Computed values

[RPA] SnF4 [I4/mmm], using the r2SCAN-rVV10 relaxed structure: cohesive energy = 3.77 eV per atom; vs experiment: cohesive energy = 3.69 eV per atom (heats of formation)
[r2SCAN+rVV10] K2SiO3 [P21/c]: cohesive energy = 5.11 eV per atom
[diffusion Monte Carlo] AlBr3 [P21/c], using the r2SCAN-rVV10 relaxed structure: cohesive energy = 3.21 eV per atom; vs experiment: cohesive energy = 2.95 eV per atom (heats of formation)
[DFT (r2SCAN)] L21 AlZrNi2: cohesive energy = 5.24 eV per atom
[RPA] Be2C [Fm-3m], at the r2SCAN geometry: cohesive energy = 4.86 eV per atom; vs experiment: cohesive energy = 5.12 eV per atom (cubic, atomization energy from thermochemical data at 298 K)
[r2SCAN+rVV10] CuCs2Cl4 [Pnma]: cohesive energy = 3.28 eV per atom
[diffusion Monte Carlo] Na2SiO3 [Cmc21], at the r2SCAN geometry: cohesive energy = 5.17 eV per atom
[diffusion Monte Carlo] wurtzite GaN [P63mc], on the r2SCAN structure: cohesive energy = 4.70 eV per atom; vs experiment: cohesive energy = 203 kcal/mol (heat of atomisation at 298 K)
[DFT (r2SCAN)] InBa3S4Cl [I4/mcm]: cohesive energy = 4.51 eV per atom
[DFT (r2SCAN)] Fe2Ge3 [P-4c2]: cohesive energy = 4.09 eV per atom
[DFT (r2SCAN)] SnCdTl2Se4 [I-42m]: cohesive energy = 2.89 eV per atom
[DFT (r2SCAN)] monoclinic MoO2 [P21/c]: cohesive energy = 5.87 eV per atom; vs experiment: cohesive energy = 6.03 eV per atom (heats of formation)
[DFT (r2SCAN)] EuK2GeSe5 [P21/c]: cohesive energy = 3.48 eV per atom
[DFT (r2SCAN)] tephroite (Mn2SiO4): cohesive energy = 5.63 eV per atom
[DFT (r2SCAN)] Th3P4-type La3S4: cohesive energy = 5.83 eV per atom; vs experiment: cohesive energy = 971.2 kcal/mol
[r2SCAN+rVV10] MgTa2O6 [P42/mnm]: cohesive energy = 7.13 eV per atom
[r2SCAN+rVV10] KSi2P3 [C2/c]: cohesive energy = 3.97 eV per atom
[r2SCAN+rVV10] BaGa2Si2O8 [C2/c]: cohesive energy = 5.94 eV per atom
[RPA] Hg2SO4 [P2/c], using the r2SCAN-rVV10 relaxed structure: cohesive energy = 2.93 eV per atom
[DFT (r2SCAN)] orthorhombic LaGaO3 [Pnma]: cohesive energy = 6.00 eV per atom
[RPA] ilmenite (TiFeO3), geometry: r2SCAN+U: cohesive energy = 5.74 eV per atom
[DFT (r2SCAN)] Li2SO4·H2O [P21]: cohesive energy = 4.24 eV per atom
[r2SCAN+rVV10] monoclinic HfO2: cohesive energy = 7.99 eV per atom; vs experiment: cohesive energy = 7.81 eV per atom (monoclinic, atomization enthalpy at 298 K, thermochemical cycle)
[DFT (r2SCAN)] K2SO4 [Pnma]: cohesive energy = 4.34 eV per atom
[r2SCAN+rVV10] Ni2MnGa [Fm-3m]: cohesive energy = 4.47 eV per atom
[DFT (r2SCAN)] goslarite (ZnSO4·7H2O): cohesive energy = 3.69 eV per atom
[r2SCAN+rVV10] barite-type CrBaO4: cohesive energy = 5.52 eV per atom
[r2SCAN+rVV10] theta-CuAl2 [I4/mcm]: cohesive energy = 4.03 eV per atom
[diffusion Monte Carlo] Sr(OH)2 [Pnma], on the r2SCAN structure: cohesive energy = 4.39 eV per atom
[DFT (r2SCAN)] AuYGe [P63mc]: cohesive energy = 4.72 eV per atom
[DFT (r2SCAN)] BiPS4 [Ibca]: cohesive energy = 3.27 eV per atom
[DFT (r2SCAN)] AlRe2 [I4/mmm]: cohesive energy = 6.53 eV per atom